Simulation summary

* TaPd6Sb in P4/mmm: optB88-vdW mean atomic volume 16.2 Å³ per atom
* CsAu2Cl2I in P21/m: AM05 electron band mass 0.51 m_0
* SrBiAsO6 in P312, (0001) biaxial strain, ε = -1.2%: HSE ε_zz (z normal to the (0001) plane) 1.067 %
* SnGe3Si6 in R3m, +2.4% biaxial strain in the (0001) plane: r²SCAN mean atomic volume 23.1 Å³ per atom